Calculated properties

formula  symmetry  functional  result
MnAl2VSe5  P3m1  r2SCAN  volume 23.2 Å³/atom
Nb4Mn6ZnAl  P-3m1  r2SCAN  density 7.41 g/cm³; energy above competing phases 15 meV/atom; cohesive energy 4.31 eV/atom; states at Fermi level 0.62 per eV per atom
Co2FeAl  P4/mmm  r2SCAN  shear modulus 120 GPa; Young's modulus 300 GPa
CrV2O6  Pc  r²SCAN+U  largest atomic moment 2.33 μB; magnetisation 0.52 T; lead of parallel spins over the best other order 1 meV per magnetic atom